Formula & Symmetry & Theory & Remark & Onset of direct absorption at 1 per μm [eV] & Calculated onset above band gap [eV] & Onset of direct absorption at 10 per μm [eV] & Direct absorption at 589 nm [per μm] & Efficiency of an ideal solar cell 0.5 μm thick by direct absorption [%] \\
\hline
ULi2Cs3Br9 & P-3m1 & r2SCAN+U shifted to the HSE06 gap & - & 3.73 & 0.80 & 5.01 & 0.00 & 1.1 \\
CsAcO$_{2}$ & R$\bar{3}$m & r2SCAN shifted to the HSE06 gap & - & 4.08 & 0.32 & 5.32 & 0.00 & 0.0 \\
Cs2U3HfO12 & R-3m & r2SCAN shifted to the HSE06 gap with spin–orbit coupling & - & 3.55 & 0.28 & 4.33 & 0.00 & 1.1 \\
RbTlPdCl$_{4}$ & Pmmm & r2SCAN+rVV10 shifted to the HSE06 gap & - & 4.22 & 1.55 & 4.40 & 0.00 & 0.7 \\
AgTaO$_{2}$F$_{2}$ & P2$_{1}$/m & r2SCAN shifted to the HSE06 gap & - & 4.71 & 0.37 & 5.59 & 0.00 & 0.0 \\
Rb$_{2}$Al$_{2}$Si$_{3}$O$_{10}$ & Fdd2 & r2SCAN shifted to the HSE06 gap & - & 7.35 & 0.83 & 8.31 & 0.00 & 0.0 \\
C$_{12}$H$_{11}$CuIN$_{3}$O & P$\bar{1}$ & r2SCAN+rVV10 shifted to the HSE06 gap & - & 2.87 & 0.04 & 3.34 & 0.00 & 6.1 \\
ordered Rb$_{0.8}$K$_{0.2}$H & Immm & r2SCAN+rVV10 shifted to the HSE06 gap & - & 3.97 & 0.00 & 4.18 & 0.00 & 0.0 \\
Rb$_{3}$AcSb$_{2}$O$_{6}$ & P$\bar{3}$m1 & r2SCAN shifted to the HSE06 gap & - & 4.40 & 0.36 & 4.40 & 0.00 & 0.0 \\
β-ammonium carbamate (NH$_{4}$CH$_{2}$O$_{2}$N) & - & r2SCAN+rVV10 shifted to the HSE06 gap & - & 7.47 & 0.53 & 7.71 & 0.00 & 0.0 \\
ZrGeF$_{6}$ & Cmme & r2SCAN+rVV10 shifted to the HSE06 gap & - & 6.15 & 0.22 & 6.85 & 0.00 & 0.0 \\
C$_{13}$H$_{17}$ClN$_{4}$O$_{3}$ & P$\bar{1}$ & r2SCAN+rVV10 shifted to the HSE06 gap & - & 3.25 & 0.02 & 3.34 & 0.00 & 2.5 \\
Cs$_{5}$TcO$_{4}$Cl$_{2}$ & Amm2 & r2SCAN+rVV10 shifted to the HSE06 gap & - & 2.80 & 0.09 & 5.69 & 0.00 & 6.5 \\
Y2VO5 & C2/c & r2SCAN+U shifted to the HSE06 gap & - & 2.88 & 0.09 & 5.66 & 0.00 & 2.7 \\
Ba$_{2}$Al$_{2}$O$_{5}$ & Imma & r2SCAN shifted to the HSE06 gap & - & 4.38 & 0.22 & 5.50 & 0.00 & 0.0 \\
La2CoHfO6 & P21/c & r2SCAN+U shifted to the HSE06 gap & - & 4.73 & 0.24 & 5.62 & 0.00 & 0.0 \\
CuMg2(AsO4)2 & P-1 & r2SCAN shifted to the HSE06 gap & - & 4.30 & 0.01 & 5.41 & 0.00 & 0.0 \\
C2H2O4Pb & P212121 & r2SCAN shifted to the HSE06 gap with spin–orbit coupling & - & 5.00 & 0.13 & 5.24 & 0.00 & 0.0 \\
Fr$_{2}$HgCl$_{4}$ & I4/mmm & r2SCAN+rVV10 shifted to the HSE06 gap & - & 3.86 & 1.29 & 4.02 & 0.00 & 0.1 \\
CsCu$_{2}$Br$_{3}$ & Cmcm & r2SCAN+rVV10 shifted to the HSE06 gap & - & 3.48 & 0.39 & 5.34 & 0.00 & 1.8 \\
Cu$_{2}$MgSiS$_{4}$ & I$\bar{4}$2m & r2SCAN shifted to the HSE06 gap & - & 3.09 & 0.11 & 3.87 & 0.00 & 3.6 \\
C4H10BClN2O & P-1 & r2SCAN+rVV10 shifted to the HSE06 gap & - & 7.21 & 0.35 & 7.66 & 0.00 & 0.0 \\
Ca2IBr3 & P-3m1 & r2SCAN+rVV10 shifted to the HSE06 gap & - & 5.58 & 0.30 & 5.89 & 0.00 & 0.0 \\
C18H16 & C2/c & r2SCAN+rVV10 shifted to the HSE06 gap & - & 3.29 & 0.34 & 3.30 & 0.00 & 1.7 \\
AgSiF5 & C2/c & r2SCAN shifted to the HSE06 gap & - & 6.16 & 0.87 & 9.03 & 0.00 & 0.0 \\
CsSbF6 & R-3 & r2SCAN shifted to the HSE06 gap & - & 8.20 & 0.35 & 8.52 & 0.00 & 0.0 \\
Cs$_{2}$PBr$_{5}$ & I4mm & r2SCAN+rVV10 shifted to the HSE06 gap & - & 3.36 & 0.27 & 3.40 & 0.00 & 1.8 \\
Na$_{3}$Y(CO$_{3}$)$_{3}$ & Ama2 & r2SCAN shifted to the HSE06 gap & - & 7.19 & 0.27 & 7.75 & 0.00 & 0.0 \\
ScInS$_{3}$ & P2$_{1}$/m & r2SCAN+rVV10 shifted to the HSE06 gap & - & 3.09 & 0.34 & 3.47 & 0.00 & 4.1 \\
C$_{11}$H$_{15}$FN$_{2}$O$_{5}$ & C2 & r2SCAN+rVV10 shifted to the HSE06 gap & - & 4.34 & 0.02 & 4.41 & 0.00 & 0.0 \\
KCaRhCl$_{6}$ & P$\bar{3}$1c & r2SCAN+rVV10 shifted to the HSE06 gap & - & 3.72 & 0.03 & 3.83 & 0.00 & 0.5 \\
SmTb(PO$_{4}$)$_{2}$ & I$\bar{4}$m2 & r2SCAN shifted to the HSE06 gap & 4f levels left out & 7.87 & 0.15 & 8.11 & 0.00 & 0.0 \\